Simulation summary

PET-OMat-S (machine-learned potential) predicts that NaScS2 (P-3m1) has a GH of 30.34 GPa, an aggregate Young's modulus Y (VRH) of 75.93 GPa, a C11 of 108.5 GPa, a C12 of 34.11 GPa, a C13 of 19.31 GPa and a C33 of 98.06 GPa.

r2SCAN meta-GGA predicts that ZnSnSSe (No. 10) has an atomic volume of 22 Å^3/atom.